DFT results

| Compound | Symmetry | System | Theory | Remark | Result |
|---|---|---|---|---|---|
| Si(100)-(2×1) with the dangling bond of every dimer atom saturated by one H | - | surface Si atom (bonded to H and 2 Si, and to Si of the adsorbate; 0.1 Å above the adsorbate-free surface's top heavy atom; one of 2 alike) beside reacted SiF2 (inserted into a surface Si-Si bond), 0.85 nm⁻² coverage | r2SCAN ΔSCF on r2SCAN+rVV10 geometries | its lab check passed, but had no case like this; other products may be lower | Si 2p3/2 XPS binding energy referred to the vacuum level of the surface before adsorption and calibrated to a single measured peak 104.10 eV; Si 2p3/2 binding energy shift relative to the substrate peak 0.25 eV; initial-state term of ΔE<sub>B</sub>(Si 2p3/2) relative to the substrate line -0.13 eV; final-state term of ΔE<sub>B</sub>(Si 2p3/2) relative to the substrate peak 0.38 eV |
| methylated amorphous SiO<sub>2</sub> with 2.8 Si-CH<sub>3</sub>/nm² and 1.4 OH/nm² (model of SiOCH) | - | reaction triazole → C2H2N3* + H* (by N-H scission, opening one of the surface's Si-O bonds; triazole = 1,2,4-triazole), cell footprint 1.45 nm² | r2SCAN+rVV10 | not checked against measurements; one patch of a glass that a learned potential made; the slab may have a lower form | ΔE<sub>rxn</sub> (separated reactants → adsorbed products) 0.49 eV |
| amorphous Al2O3 with 7.2 OH per nm² | - | band of the Al-O stretch of OH bonded to Al (mixed with the bend of OH bonded to Al; the 3rd highest in wavenumber of 3 such; one mode per cell), 1.1 nm² cell | r2SCAN+rVV10 | one small patch, and a learned potential made the glass; less sure, as it couples to atoms that were held | relative weight of the specified vibration in the band 25 % |
| aluminum nitride | - | interstitial Ru atom | hybrid DFT (HSE06) | a lower state may be missing; less sure for a partly filled d or f shell; the host's gap may be too narrow; this method missed its lab check | (+3/+2) thermodynamic transition level above the valence band edge 0.43 eV; (+3/+2) thermodynamic transition level below the conduction band edge 5.17 eV; (+2/+1) thermodynamic transition level above the valence band edge 3.44 eV; (+2/+1) thermodynamic transition level below the conduction band edge 2.15 eV; (+1/0) thermodynamic transition level above the valence band edge 3.76 eV; (+1/0) thermodynamic transition level below the conduction band edge 1.84 eV |
| adsorbed F atom on the Cu(111) surface | - | most favorable site, 2.0 F atoms nm⁻² | rev-vdW-DF2 | - | F local vibrational mode (LVM) frequency, lowest of three, host frozen 126 cm^-1; frequency ν of the second stiffest of the three localized F modes with the host held fixed 136 cm^-1; highest of three vibrational eigenfrequencies with only the F atom free to move 288 cm^-1 |
| CCHCHO(a) → CCHCO(a) + H(a) on the Co(0001) facet | - | - | rev-vdW-DF2 | not checked against measurements | energy change of the surface reaction, each species adsorbed on its own 0.00 eV |
| an extra Y atom in amorphous TiN | - | relaxed from the largest voids, mean over sites | DFT (r2SCAN) | a learned potential made the glass | Bader charge of Y at the transition state of the easiest hop 1.81 e; Bader volume of Y at the transition state of the easiest hop 14.4 Å3; m_Y at the transition state (TS) of the lowest-barrier hop 0.0 μ_B; distance between Y and the closest neighboring atom at the saddle point of the lowest-barrier jump 2.23 Å |
| lone sodium (Na) atom on free-standing pristine monolayer 1H-MoS<sub>2</sub>, lattice stretched 4% in both in-plane directions | - | - | r2SCAN+rVV10 | this method missed its lab check | maximum binding energy over all sites, relative to the free atom (positive = bound) 2.13 eV; E<sub>TS</sub> − E<sub>free</sub> atom for penetration through the sheet 3.48 eV; formation energy at the most stable site, referenced to bulk Na -1.00 eV; saddle-point energy for Na permeation through the sheet, relative to bulk Na 4.62 eV |
| intermediate in the aqueous oxidation of the Si-Si bond of Si(OH)F-Si on an edge of a ten-atom cage cut from silicon and capped with H, as on a (100) face (a cluster model of silicon) by HO2⁻ | - | 3 further explicit waters, etchant at 1 mol/L, multistep oxidation; at this point: adduct | ωB97M-V/SMD//B3LYP-D4 | - | Wiberg bond index (WBI) for the Si-Si bond to the departing group 0.86; partial charge on the central Si from IAO population analysis 1.21 e; q<sub>IAO</sub>(leaving Si) -0.04 e |
| first intermediate in the aqueous cleavage of the Si-F bond of Si(OSiH3)3-F (a cluster model of fluorinated SiO2) by water (helped by F⁻) | - | 3 further explicit waters, etchant at 1 mol/L, associative path; at this point: adduct | ωB97M-V/SMD//B3LYP-D4 | - | WBI of the Si–F bond to the leaving group 0.47; partial charge on the central Si from IAO population analysis 1.90 e; q<sub>IAO</sub>(leaving F) -0.62 e |
| a-InGaZnO<sub>4</sub> surface, OH coverage 6.9 nm⁻² | - | reaction O-H* + O-Hf(NEtMe)3* → (O)2Hf(NEtMe)2* + HNEtMe (later ligand exchange; following O-H* + Hf(NEtMe)4 → O-Hf(NEtMe)3* + HNEtMe; the grafted Hf is bonded to two O of the surface), cell cross-section 1.16 nm² parallel to the surface | HSE06-D3(BJ)//r2SCAN+rVV10 | r2SCAN+rVV10 missed its lab check on barriers; a higher saddle may lie on the way; may be largely strain; one patch of a glass that a learned potential made | reaction barrier referenced to the starting point of the path 0.44 eV; reverse barrier height with respect to the products in their adsorbed state 0.30 eV |
| HfCl<sub>4</sub>···Si(OCH<sub>3</sub>)(OSiH<sub>3</sub>)<sub>3</sub> reactant complex leading to Hf(OSi(OSiH<sub>3</sub>)<sub>3</sub>)Cl<sub>3</sub> and CH<sub>3</sub>Cl in the gas phase | - | singlet; second reactant: a molecular model of a methoxy group; surface modeled: silica | ωB97X-D3(BJ) | - | Hf–Cl distance (bond broken in the reaction) 2.42 Å; Mayer bond index of the Hf-Cl bond that the reaction cleaves 0.95; C–O distance (bond broken in the reaction) 1.44 Å; Mayer bond index of the C-O bond that the reaction cleaves 0.82; r(Hf–O) for the bond made in the reaction 2.29 Å; bond order (Mayer) of the Hf–O bond formed on going from reactants to products 0.32 |
| cobalt disilicide | Fm-3m | interstitial O atom | RPBE | not checked against measurements | defect formation energy relative to the lowest-energy O site at the Co-rich limit where a native defect becomes spontaneous 0.00 eV; defect formation energy relative to the lowest-energy O site at the Si-rich limit where a native defect becomes spontaneous 0.73 eV; formation energy relative to the most stable O site, at the midpoint of the chemical potential range 0.28 eV |
| 4H-silicon carbide | - | Ga substituting for C, hexagonal C position in the 4H lattice, charge q = +2, 3 unpaired e⁻ | PBEsol (partly with r2SCAN force constants) + T-matrix | not checked against measurements; the defect's scattering is probably a little low; a weak resonance can come from the cell's size; leaves out scattering by the defect's spin or reorientation; from a small supercell, whose images affect the defect strongly | resonance frequency for phonon scattering 3.8 THz |
| gaseous ZnEt(OEt) | - | name: ethoxo(ethyl)zinc | CCSD(T)//ωB97X-D3(BJ) | not checked against measurements; the ion is at best metastable | AEA -0.11 eV; anion vertical detachment energy 0.79 eV |
| gas-phase reaction MoOF4 + Si(OH)(OSiH3)3 → MoO(OSi(OSiH3)3)F3 + HF | - | second reactant: a molecular model of a lone silanol; surface modeled: silica | ωB97X-D3(BJ) | the new group bends back onto the metal, which a surface may not allow | d(Mo–O) of the new bond in the first product 1.84 Å; Mo–O Mayer bond order in the first product (new bond) 0.98; first product's Hirshfeld charge on molybdenum 1.07 e |
| SiH-covered Ir(211) | - | 1.09 nm² of surface per periodic cell | RPBE//rev-vdW-DF2 | lies above a mixture of thinner and denser layers in rev-vdW-DF2 | mean formation energy per adsorbate at 12.8 per nm², against SiH<sub>4</sub>(g) and H<sub>2</sub>(g) -1.10 eV |
| second saddle point on the path by which HF and H<sub>3</sub>O⁺ together cleave the Si–O bond of the SiO<sub>2</sub> model compound Si(OSiH<sub>3</sub>)(OH)F-OSiH<sub>3</sub> in water | - | 3 further explicit waters, etchant at 1 mol/L, its parts already together, associative path; at this point: H transfer | B3LYP-D4/C-PCM | - | d(Si–O) for the bond to the leaving group 1.805 Å; magnitude of the imaginary vibrational frequency 432 cm^-1 |
| gaseous As(NCO)2 | - | name: bis(isocyanato)arsenic | ωB97M-V//ωB97X-D3(BJ) | not checked against measurements | adiabatic IP 8.04 eV |
| single gas-phase pair of neutral C and Sr atoms | - | energies in the center-of-mass system, collision at zero impact parameter, lowest state found | scalar-relativistic ωB97M-V | not checked against measurements | turning-point distance for a collision energy of 1000 eV 0.3931 Å; turning-point distance for a collision energy of 3000 eV 0.2454 Å |
| perovskite-type SrTiO<sub>3</sub> in which hafnium replaces 7 of the titanium atoms in 8 formula units | - | single SQS realization in space group P-1, no external stress, a ≤ b ≤ c in the pseudocubic frame | r2SCAN+rVV10 | not checked against measurements | lattice parameter a 4.050 Å; unit-cell dimension b 4.055 Å; unit-cell edge length c 4.057 Å; unit-cell volume per formula unit (V/Z) 66.64 Å3; average M–X–M angle between connected octahedra 159.1 deg; maximum deviation from 90° of the angles between lattice vectors 0.1 deg |
| P substitutional at the Se site of freestanding single-layer 1T-PtSe<sub>2</sub> | - | - | rev-vdW-DF2 | such values missed their lab check | (+1/0) thermodynamic transition level above the valence band edge 0.04 eV; (+1/0) thermodynamic transition level below the conduction band edge 1.27 eV; vacuum-aligned ε(+1/0) -5.83 eV; (0/-1) thermodynamic transition level above the valence band edge 0.91 eV; (0/-1) thermodynamic transition level below the conduction band edge 0.39 eV; vacuum-aligned ε(0/-1) -4.95 eV |
| monoclinic ZrO2 | P21/c | C on O's site next to a vacancy of O, charge -1, spin 1/2, on the O site with 4 Zr at a mean 2.21 Å and the O site with 3 Zr at a mean 2.09 Å, about C1 symmetry, nucleus: Zr with 5 O at 2.07 to 2.32 Å and 1 C at 2.10 Å, 3.47 Å from the atom with the most spin | r2SCAN on HSE06 geometries | hardly checked against measurements for such a metal; the orbital term is left out, and may be large; the isotropic part lacks core polarization; in a test radical the isotropic part was over 25% off the all-electron value | Zr-91 spin-dipolar hyperfine constant A<sub>dip</sub> (A∥ = A<sub>iso</sub> + 2A_dip) -7.00 MHz |
| amorphous In-Ga-Zn oxide (In:Ga:Zn = 2:1:2) | - | Zn atom (bonded to 5 O at 1.95 to 2.18 Å), defect-free, quenched sample 2 | DFT (r2SCAN) | such values missed their lab check; a learned potential made the glass | ⁶⁷Zn NMR quadrupolar coupling parameter C_Q 6.5 MHz; η (EFG) 0.58 |
| nitrogen incorporated in place of oxygen in an amorphous oxide of In, Ga and Zn in the atomic ratio 3:1:1 | - | site: O, original neighbors: Zn 1.96 Å, Zn 2.06 Å, In 2.08 Å, Zn 2.14 Å, Fermi level: CBM, reference states: ½N<sub>2</sub> and ½O<sub>2</sub> | DD-PBE0 | a learned potential made the glass; not checked against measurements, and a related check on crystals missed; one site in one model | formation energy of the defect in the +1 charge state 5.14 eV; formation energy of the defect in the -1 charge state 3.89 eV |
| clean Ru(0001) | - | reaction [C5H6O2]H* + Ru(dmpd)2 → [C5H6O2]Ru(dmpd)* + Hdmpd (Ru(dmpd)2 = bis(2,4-dimethylpentadienyl)ruthenium) at a full inhibitor layer of acetylacetone (enol) (bound by Hacac → C5H7O2* + ½ H2; 2.5 per nm²), cell footprint 1.57 nm² | r2SCAN+rVV10 | - | H–C distance of the forming or breaking bond in the activated complex 1.46 Å; Ru–O distance of the forming or breaking bond in the activated complex 2.27 Å; O–H distance of the forming or breaking bond in the activated complex 1.17 Å; TS Ru–C distance (reacting, shortest of 5) 2.16 Å; transition-state Ru···C separation, maximum of 5 reacting pairs 3.56 Å |
| elementary step AlH(CH<sub>3</sub>)Cl* + * → AlHCl* + CH<sub>3</sub>* on Al-terminated Al<sub>3</sub>Ta(110) | - | - | r2SCAN+rVV10//rev-vdW-DF2 | the same calculation in rev-vdW-DF2 missed its lab check | reaction barrier measured from the adsorbed reactant 0.84 eV; E<sub>a</sub>,app (from the gas-phase reactant) -1.37 eV |
| amorphous HfO<sub>2</sub> with 6.7×10¹⁴ OH/cm² | - | reaction [CH3O3S]* + HfCl4 → Cl* + [CH3O3S]HfCl3* at a full inhibitor layer of methanesulfonic acid (bound by MeSO3H + OH* → CH3SO3* + H2O; 4.2 per nm²), less one molecule per cell,, cell footprint 1.19 nm², gas pressure set to 10 Pa | transition-state theory on ωB97M-V//r2SCAN+rVV10 | not checked against measurements; one patch of a glass that a learned potential made; other bonds change too; the reference layer relaxed to a lower form; with estimated vibrations | log10 of the rate constant from the adsorbed state in s⁻¹ at 250 °C 4.9 |
| Al(Me-amd) adsorbed on Al-terminated θ-CuAl2(001) precovered with 10.9 Al per nm² | - | 1.46 nm² cell, Me-amd: N,N'-dimethylacetamidinate | r2SCAN+rVV10//rev-vdW-DF2 | the same calculation in rev-vdW-DF2 missed its lab check on clean surfaces; the surface itself rearranges | energy of formation from Al(s), CH<sub>4</sub>(g), NH<sub>3</sub>(g) and H<sub>2</sub>(g) 2.76 eV; ΔΔE_ads vs. clean surface (positive = weaker binding) -0.58 eV |
| single gas-phase pair of neutral Ne and Cd atoms | - | lowest electronic state found, relative to the separated-atom limit | scalar-relativistic ωB97M-V | not checked against measurements | pair interaction energy at an interatomic distance of 3 Å 0.048 eV |
| rutile tin dioxide | - | C substituting for Sn, charge state 0, off-center C resembling a vacancy-interstitial pair, defect density 1e20 cm⁻³ | r2SCAN + T-matrix and Boltzmann transport | this method missed its lab check | mean phonon-defect scattering rate τ⁻¹ at a frequency of 1.5 THz 7.9 ns⁻¹; mean phonon-defect scattering rate τ⁻¹ at a frequency of 2 THz 32 ns⁻¹; mean phonon-defect scattering rate τ⁻¹ at a frequency of 3 THz 160 ns⁻¹; mean phonon-defect scattering rate τ⁻¹ at a frequency of 4 THz 140 ns⁻¹; mean phonon-defect scattering rate τ⁻¹ at a frequency of 6 THz 200 ns⁻¹; mean phonon-defect scattering rate τ⁻¹ at a frequency of 8 THz 140 ns⁻¹ |
| wurtzite GaN co-doped with Mg (12.5% of cation sites) and Hf (12.5% of cation sites) | - | cell and ions relaxed to zero stress, one Ga<sub>36</sub>Mg<sub>6</sub>Hf<sub>6</sub>N<sub>48</sub> SQS cell, single ferroelectric domain | hybrid DFT (HSE06) | not checked against measurements | elastic stiffness coefficient c11 (Voigt notation) 308 GPa; elastic stiffness coefficient c12 (Voigt notation) 132 GPa; elastic stiffness coefficient c13 (Voigt notation) 109 GPa; elastic stiffness coefficient c33 (Voigt notation) 273 GPa; elastic stiffness coefficient c44 (Voigt notation) 86 GPa |